the reaction Ir(hfac)(CO)2* → Ir(hfac)(CO)* + CO* on Ir(111) precovered with 11.2 Al per nm², 1.61 nm² cell, hfac: hexafluoroacetylacetonate
functional: harmonic transition-state theory on RPBE//rev-vdW-DF2
remark: the surface itself rearranges; the search may have missed a lower arrangement of the layer; may be too fast, as any rise to the separated fragments isn't counted
log10 of the fraction of gas-phase collisions with the surface that lead to reaction at 300 °C: 0.0

surface reaction HCHO_ads → CH2_ads + O_ads on Rh(111) with 3.0 × 10¹⁴ cm⁻² of preadsorbed CH2CHCH2, 1.01 nm² cell
functional: harmonic transition-state theory on optB88-vdW//rev-vdW-DF2
remark: the same calculation in rev-vdW-DF2 missed its lab check on clean surfaces' barriers; any barrier to entering the layer is left out
log10 of the reactive uptake coefficient at 300 °C, excluding site blocking by the layer: -4.0

N(CH3)2 elimination from Mo((CH3)3CN)2(N(CH3)2)2* to Mo((CH3)3CN)2(N(CH3)2)* + N(CH3)2* on Mo(321) with a CH3 precoverage of 5.4 per nm², 1.67 nm² cell
functional: harmonic transition-state theory on r2SCAN+rVV10//rev-vdW-DF2
remark: the same calculation in rev-vdW-DF2 missed its lab check on clean surfaces' barriers; the barrier may be far too high, as the path may not begin at the reactant's lowest pose; the saddle has no imaginary mode on a rigid slab; the layer rearranges into a higher form than its reference, and a lower one may exist; the search may have missed a lower arrangement of the layer; may be too fast, as any rise to the separated fragments isn't counted
log10 of the reactive uptake coefficient at 300 °C, excluding site blocking by the layer: -0.1

conversion of adsorbed HCHO to adsorbed HCO plus adsorbed hydrogen on Ru(0001) covered beforehand by 2.9 TMM per nm², 1.02 nm² cell, tmm: trimethylenemethane
functional: harmonic transition-state theory on rev-vdW-DF2
remark: this method missed its lab check on clean surfaces' barriers; any barrier to entering the layer is left out
log10 of the reactive uptake coefficient at 300 °C, excluding site blocking by the layer: 0.0

elementary step SiF4* → SiF3* + F* on the Si-terminated (110) surface of Mo3Si at a preadsorbed Si coverage of 14.8 nm⁻², 1.35 nm² cell
functional: harmonic transition-state theory on RPBE//rev-vdW-DF2
remark: the layer has a lower arrangement that the search missed
log10 of the fraction of gas-phase collisions with the surface that lead to reaction at 300 °C: -17.2